Within RPBE-D3//r²SCAN+rVV10, AlMe2(OiPr) adsorbed on α-cristobalite SiO2(101) with 4.9 Si-CH3 per nm² (coverage 0.61 per nm², intact) (remark: not checked against measurements; counts from the monomer, though the vapour can be largely dimers) is found to have an adsorption energy (negative if bound) of -0.52 eV.